DFT results

ωB97X-D3(BJ) gives gaseous TiMe⁺ (triplet, cation of: methyltitanium) a Ti–C interatomic distance of 2.059 Å.
transition-state theory on rev-vdW-DF2//r²SCAN+rVV10 predicts that the reaction O-H* + MoO2Cl2 → O-MoO2Cl* + HCl at a full inhibitor layer of (dimethylamino)trimethylsilane (bound by SiMe3(NMe2) + H* → SiC3H9* + C2H7N; 2.0 per nm²), less one molecule per cell, on β-Si3N4(0001) with 6.0 OH and 6.0 NH per nm² (1.50 nm² cell, gas at 10 Pa) (remark: not checked against measurements; the slab has a lower form; with estimated vibrations) has an Arrhenius activation energy for reaction from the adsorbed state (400 °C) of 0.68 eV, a log10 of the rate constant from the adsorbed state in s⁻¹ at 400 °C of 8.1, a log10 of the back-reaction rate constant in s⁻¹ at 400 °C of 10.5 and a log10 of the reaction probability at 400 °C of -4.9.
PBE0-D3(BJ)//ωB97X-D3(BJ) predicts that the gas-phase dissociation Ru(acac)2(CO)2 → Ru(acac)2(CO) + CO (acac: acetylacetonato) (remark: not checked against measurements) has a BDE at 0 K of 1.77 eV.
PBEsol on HSE06 geometries gives the F–F complex (F_i–F_i) in ZnGaInO4 (P2/m) (Ga and Zn ordered in rows, charge -1, spin 1/2, about Cs symmetry, nucleus: Zn with 6 O at 2.00 to 2.29 Å, 2.24 Å from the atom with the most spin) (remark: this charge is never the stable one; the isotropic part lacks core polarization) an isotropic part of the zinc-67 hyperfine coupling of -18.4 MHz and an axial hyperfine parameter b(⁶⁷Zn) (where A∥ = a + 2b) of -3.28 MHz.